Calculated properties

Formula; Space group; Method; Result
C18H22N2O6; C2, #5; r2SCAN+rVV10; "elastic constant (C11) 16.2 GPa; elastic constant (C12) 8.6 GPa; elastic constant (C13) 9.8 GPa; elastic constant (C22) 14.9 GPa; elastic constant (C23) 8.5 GPa; elastic constant (C33) 29.4 GPa"
KAlAs2O7; P-1; r2SCAN; "elastic constant (C44) 46.2 GPa; elastic constant (C55) 37.9 GPa; elastic constant (C66) 46.0 GPa; elastic constant (C14) 2.2 GPa; elastic constant (C15) 4.7 GPa; elastic constant (C16) 2.7 GPa"
Bi2Nb3S6; P6_3/mcm, #193; r2SCAN; "elastic constant (C11) 147 GPa; elastic constant (C12) 47.7 GPa; elastic constant (C13) 25.9 GPa; elastic constant (C33) 160 GPa; elastic constant (C44) 8.3 GPa"
C20H26N4; P-1, #2; r2SCAN+rVV10; "elastic constant (C24) 0.4 GPa; elastic constant (C25) -0.3 GPa; elastic constant (C26) -2.7 GPa; elastic constant (C34) -0.3 GPa; elastic constant (C35) -2.5 GPa; elastic constant (C36) 1.9 GPa"
palladium ditelluride; C2/m, #12; r2SCAN+rVV10; "elastic constant (C44) 20.5 GPa; elastic constant (C55) 29.9 GPa; elastic constant (C66) 23.2 GPa; elastic constant (C15) -12.0 GPa; elastic constant (C25) 0.5 GPa; elastic constant (C35) -5.4 GPa"
Zr3GaO; Cmcm; r2SCAN; "elastic constant (C44) 66.2 GPa; elastic constant (C55) 105 GPa; elastic constant (C66) 127 GPa"
ScZrNi2Al4; Amm2, #38; r2SCAN; "elastic constant (C11) 195 GPa; elastic constant (C12) 110 GPa; elastic constant (C13) 69.5 GPa; elastic constant (C22) 236 GPa; elastic constant (C23) 58.2 GPa; elastic constant (C33) 235 GPa"
Zr3SnO; Cmcm, #63; r2SCAN; "elastic constant (C44) 54.6 GPa; elastic constant (C55) 70.4 GPa; elastic constant (C66) 97.7 GPa"
YB2C2; I4/mcm, #140; r2SCAN; "elastic constant (C11) 513 GPa; elastic constant (C12) 225 GPa; elastic constant (C13) 35.1 GPa; elastic constant (C33) 237 GPa; elastic constant (C44) 81.7 GPa; elastic constant (C66) 179 GPa"
Ti3TaPd2; P4/mmm, #123; r2SCAN; "elastic constant (C11) 216 GPa; elastic constant (C12) 110 GPa; elastic constant (C13) 153 GPa; elastic constant (C33) 173 GPa; elastic constant (C44) 77.0 GPa; elastic constant (C66) 38.7 GPa"
LaRhGe; I4_1md, #109; r2SCAN; "elastic constant (C11) 140 GPa; elastic constant (C12) 62.3 GPa; elastic constant (C13) 93.7 GPa; elastic constant (C33) 161 GPa; elastic constant (C44) 17.4 GPa; elastic constant (C66) 19.6 GPa"
dialuminium titanium pentaoxide; Cmc2_1, #36; r2SCAN; "elastic constant (C44) 85.7 GPa; elastic constant (C55) 138 GPa; elastic constant (C66) 77.6 GPa"
LaY3Au2; Pmc21; r2SCAN; "elastic constant (C44) 10.5 GPa; elastic constant (C55) 28.0 GPa; elastic constant (C66) 32.0 GPa"
NaBaZrF7; Pnma, #62; r2SCAN; "elastic constant (C44) 19.6 GPa; elastic constant (C55) 27.3 GPa; elastic constant (C66) 32.2 GPa"
Rh5Al6; Immm, #71; r2SCAN; "elastic constant (C44) 93.2 GPa; elastic constant (C55) 81.1 GPa; elastic constant (C66) 97.5 GPa"
ScPd5; Cmmm, #65; r2SCAN; "elastic constant (C44) 85.0 GPa; elastic constant (C55) 88.8 GPa; elastic constant (C66) 88.2 GPa"
KC3O3; Fddd, #70; r2SCAN; "elastic constant (C44) 3.3 GPa; elastic constant (C55) 10.8 GPa; elastic constant (C66) 6.9 GPa"
CaMgIn; Pnma, #62; r2SCAN; "elastic constant (C11) 50.3 GPa; elastic constant (C12) 33.0 GPa; elastic constant (C13) 19.1 GPa; elastic constant (C22) 65.4 GPa; elastic constant (C23) 33.0 GPa; elastic constant (C33) 59.6 GPa"
Y2Pd2Si; C2/c; r2SCAN; "elastic constant (C11) 168 GPa; elastic constant (C12) 82.2 GPa; elastic constant (C13) 81.2 GPa; elastic constant (C22) 127 GPa; elastic constant (C23) 107 GPa; elastic constant (C33) 145 GPa"
magnesium gallium oxide; Cm, #8; r2SCAN; "elastic constant (C44) 85.2 GPa; elastic constant (C55) 82.0 GPa; elastic constant (C66) 106 GPa; elastic constant (C15) -25.6 GPa; elastic constant (C25) 30.9 GPa; elastic constant (C35) 3.8 GPa"
Ta2W; I4/mmm, #139; r2SCAN; "elastic constant (C11) 350 GPa; elastic constant (C12) 176 GPa; elastic constant (C13) 179 GPa; elastic constant (C33) 339 GPa; elastic constant (C44) 52.7 GPa; elastic constant (C66) 47.3 GPa"
Zn2FeTa2O8; C2/c, #15; r2SCAN+U; elastic constant (C46) 1.8 GPa
YNiIn5; P4/mmm, #123; r2SCAN; "elastic constant (C11) 125 GPa; elastic constant (C12) 38.7 GPa; elastic constant (C13) 49.6 GPa; elastic constant (C33) 117 GPa; elastic constant (C44) 16.7 GPa; elastic constant (C66) 41.0 GPa"
YScPtAu; P4mm, #99; r2SCAN; "elastic constant (C11) 158 GPa; elastic constant (C12) 91.6 GPa; elastic constant (C13) 97.7 GPa; elastic constant (C33) 165 GPa; elastic constant (C44) 35.0 GPa; elastic constant (C66) 40.5 GPa"
LaMg2Pt; Cmcm, #63; r2SCAN; "elastic constant (C44) 34.2 GPa; elastic constant (C55) 50.1 GPa; elastic constant (C66) 24.6 GPa"
C16H10O10Zn2; P-1; r2SCAN+rVV10; "elastic constant (C45) -3.8 GPa; elastic constant (C46) 8.5 GPa; elastic constant (C56) 2.3 GPa"
C13H16Br2Zr; P-1; r2SCAN+rVV10; "elastic constant (C11) 16.9 GPa; elastic constant (C12) 6.8 GPa; elastic constant (C13) 7.4 GPa; elastic constant (C22) 17.7 GPa; elastic constant (C23) 8.1 GPa; elastic constant (C33) 16.0 GPa"
Mg2Zn2Ga; Immm; r2SCAN; "elastic constant (C44) 24.3 GPa; elastic constant (C55) 13.6 GPa; elastic constant (C66) 47.5 GPa"
SrGa2Al4; Cmmm, #65; r2SCAN; "elastic constant (C44) 35.8 GPa; elastic constant (C55) 25.8 GPa; elastic constant (C66) 26.8 GPa"
LaAl(BO3)2; R-3, #148; r2SCAN; elastic constant (C15) -33.1 GPa
C10H10O2; P-1; r2SCAN+rVV10; "elastic constant (C44) 4.7 GPa; elastic constant (C55) 14.0 GPa; elastic constant (C66) 4.3 GPa; elastic constant (C14) -4.0 GPa; elastic constant (C15) 0.8 GPa; elastic constant (C16) 0.1 GPa"
Mg3Pd2Sn; P4/mmm; r2SCAN; "elastic constant (C11) 105 GPa; elastic constant (C12) 55.1 GPa; elastic constant (C13) 61.4 GPa; elastic constant (C33) 85.4 GPa; elastic constant (C44) 16.6 GPa; elastic constant (C66) 32.1 GPa"